First-principles data

HSE06 gives Pt incorporated on the Mg sublattice (Pt_Mg) in periclase (MgO) (neutral, 2 unpaired electrons) a Pt self-force constant (same in all directions) of 16.8 eV/Å².
PBEsol gives Pt incorporated on the Al sublattice (Pt_Al) in wurtzite AlN (charge -3, Pt relaxed off the site) a minimum principal value of the onsite force-constant tensor Φii of the platinum atom of 4.1 eV/Å², a middle eigenvalue of the on-site force-constant matrix of Pt of 9.5 eV/Å² and an on-site spring constant k_max of platinum in the direction of greatest stiffness of 17.4 eV/Å².
r2SCAN gives Pt on Si's site in 4H-SiC [P63mc] (4H polytype, hexagonal (h) Si site, charge -1, 3 unpaired electrons) a minimum principal value of the onsite force-constant tensor Φii of the platinum atom of 14.8 eV/Å², a middle eigenvalue of the on-site force-constant matrix of Pt of 14.8 eV/Å² and an on-site spring constant k_max of platinum in the direction of greatest stiffness of 15.0 eV/Å².
r2SCAN predicts that Pt incorporated on the Al sublattice (Pt_Al) in corundum (Al₂O₃) (charge +1) has a minimum principal value of the onsite force-constant tensor Φii of the platinum atom of 49.3 eV/Å², a middle eigenvalue of the on-site force-constant matrix of Pt of 53.8 eV/Å² and an on-site spring constant k_max of platinum in the direction of greatest stiffness of 53.8 eV/Å².
HSE06 gives Pt incorporated on the Sn sublattice (Pt_Sn) in cassiterite (SnO₂) (neutral) a minimum principal value of the onsite force-constant tensor Φii of the platinum atom of 39.4 eV/Å², a middle eigenvalue of the on-site force-constant matrix of Pt of 40.1 eV/Å² and an on-site spring constant k_max of platinum in the direction of greatest stiffness of 52.5 eV/Å².